First-principles data

Crystal	Symmetry	System	Functional	Surface energy [J/m2]
SiGe5C6	#157	(10-10) slab, 14.3 Å film	GGA-PBEsol	1.03
MnTe2	#227	(001) slab, 10.9 Å film	PET-OMat-S (machine-learned potential)	0.29
rhombohedral Sb	-	(11-20) slab, 8.8 Å film	GGA-PBE	0.32
chalcopyrite CdSiAs2	I-42d	(110) surface, 6.3 Å film	GGA-PBE	0.52